DFT results

According to DFT-HSE06, a Mg substitutional paired with a Mg substitutional in cubic diamond (C) (ground-state structure at each charge state q) has an Ω_rel for q = -2 with EF at the valence-band maximum of 17.7 Å3, a V_rel (q = -2, EF = CBM) of 16.0 Å3, a sensitivity of the defect formation energy to biaxial tensile strain in the (001) plane, charge state -2, electron chemical potential at the VBM of -917 meV/%, a rate of change of the formation energy with uniaxial-stress tensile strain along [110], q = -2, Fermi energy at the valence band edge, lowest value over orientations of -597 meV/% and a maximum strain derivative of the defect formation energy over orientations, uniaxial tension along [110], charge state -2, Fermi level at the VBM of -311 meV/%.

According to optB88-vdW//rev-vdW-DF2, the reaction HfCp(NH)Cl* → Hf(HCl)CpN* on Hf/N-terminated HfN(100) (remark: the same calculation in rev-vdW-DF2 missed its lab check; probably too high; no saddle, and the path may rise further; a reactant or product has no intact minimum) has an energy of the highest point on the proposed path relative to the adsorbed reactant of 3.68 eV.

At the r2SCAN ΔSCF level, an Al-for-Si substitution paired with a F-for-C substitution in 4H-SiC (4H polytype, charge +2, on the C site with 4 Si at 1.89 Å and the Si site with 4 C at 1.89 to 1.90 Å, atom: C with 3 Si at 1.85 to 1.88 Å and 1 Al at 1.93 Å, 1.9 Å from the defect) (remark: such values missed their lab check) shows a C 1s core-level shift relative to the same site in the perfect crystal of 0.22 eV, a C 1s BE shift referenced to the mean over C sites in the pristine host of 0.24 eV, an initial-state component of the carbon 1s XPS chemical shift, referenced to the same crystallographic site in the defect-free host of 0.22 eV and a ΔEB(C 1s) due to final-state effects (vs. the same site in the pristine host) of 0.00 eV.

At the HSE06 ΔSCF on r2SCAN+rVV10 geometries level, a surface Cu atom (bonded to O, and to O of the adsorbate; 0.6 Å below the adsorbate-free surface's top heavy atom) beside intact adsorbed HCOOH on pristine Cu₂O(111) (0.81 nm⁻² coverage) (remark: its lab check passed, but had no case like this; another termination may be more stable; the surface is metastable, as it has a lower form; partly dissociated, with a bond stretched by over 18%; includes a rearrangement of the slab; less sure for a transition metal in a compound) shows an EB(Cu 2p3/2) − EB(substrate Cu 2p3/2) of 0.20 eV.

According to PBEsol on HSE06 geometries, S on N's site next to Ti on Al's site in wurtzite AlN (P63mc) (charge +1, spin 1/2, about Cs symmetry, nucleus: Al with 4 N at 1.86 to 1.91 Å, 3.26 Å from the atom with the most spin, mean of 2 alike) has a ²⁷Al quadrupolar coupling constant of 2.48 MHz and a spin density integrated over the atom's Voronoi cell of 0.005 electrons.

At the r2SCAN+rVV10 level, the band of the S-C stretch of CH2 bonded to C and S (one mode per cell) at the reacting site after the step OH* + EtSH → SEt* + H2O on hydroxylated monoclinic HfO2(-111), with 2.3 terminal OH and 2.3 bridging OH per nm² (1.3 nm² cell) (remark: not checked against measurements; the product may have lower forms) shows an out-of-plane IR intensity per cell of 0.1 km/mol.

At the r2SCAN+rVV10//rev-vdW-DF2 level, the reaction cyclo[CH(O)CHCHCHCH]* → cyclo[CCHCH(O)CHCH]* + H* on Ir(100) (remark: the same calculation in rev-vdW-DF2 missed its lab check) shows a barrier height from the adsorbed reactant to the transition state of 0.88 eV.

At the DFT-PBEsol level, the band of the umbrella of CH3 bonded to Si (2 modes per cell) at the reacting site after the step O-H* + SiMe3(OEt) → O-SiMe2(OEt)* + CH4 on amorphous SiO2 with 4.1 OH per nm² (1.5 nm² cell) (remark: not checked against measurements; one small patch, and a learned potential made the glass; the product may have lower forms; rough, from few k-points) shows an infrared intensity per cell, sum of the two in-plane polarizations of 67 km/mol.

At the DFT-HSE06 level, a Ni-for-Ti substitution in anatase (TiO₂) (charge +1, spin 1/2, about Cs symmetry, nucleus: O with 1 Ni at 1.84 Å and 2 Ti at 1.95 to 1.97 Å, 3.65 Å from the atom with the most spin) (remark: a lower, rearranged state exists) shows a ¹⁷O isotropic hyperfine coupling constant of 7.36 MHz, a ¹⁷O dipolar hyperfine coupling T (A∥ = a_iso + 2T) of 2.78 MHz, a quadrupolar coupling constant χ of oxygen-17 of -7.20 MHz, an asymmetry parameter of the electric-field-gradient (EFG) tensor of 0.23, a spin density integrated over the atom's Voronoi cell of -0.016 electrons and a PAW-sphere s spin population of the atom of -0.001 electrons.

At the rev-vdW-DF2 level, Al(CH3CH(CH2)CH3)(EtCp) adsorbed on Al-terminated Ni2Al3(10-11) (remark: an adsorbate's ring lies on the surface, and has nearly left its metal) shows a minimum Al-Al bond length between adsorbate and surface of 2.58 angstrom, a nearest surface Al distance from adsorbate C of 2.04 angstrom, a largest Al-C bond length inside the adsorbate of 2.12 angstrom and a longest C-C bond length in the adsorbate of 1.56 angstrom.

According to HSE06 on r2SCAN geometries, a Ga atom (bonded to 4 O; 3.83 Å from the defect) at an O vacancy with one H 2.2 Å away (charge -1; as H on metal; the missing O was bonded to 2 Ga and 2 Zn; the metals nearest to the vacant site are Ga at 1.4 Å, Ga at 1.6 Å, Zn at 2.1 Å, Zn at 2.6 Å and Zn at 2.7 Å) in gallium zinc oxide (amorphous, 1 Ga per 1 Zn) (remark: such values missed their lab check; a learned potential made the glass; metals trap two of the electrons) has a nuclear quadrupole coupling constant C_Q of ⁷¹Ga of 24.7 MHz.

According to RPBE on rescaled rev-vdW-DF2 geometries, an atomic H adlayer on the Co/Si-terminated CoSi₂(110) surface (hydrogen coverage 9.9 nm⁻²) (remark: the same calculation in rev-vdW-DF2 missed its lab check on pure metals; metastable, as a structure with another adatom moved lies lower) has an E_ads per H atom (reference ½ H₂ gas, exothermic < 0) of -0.17 eV.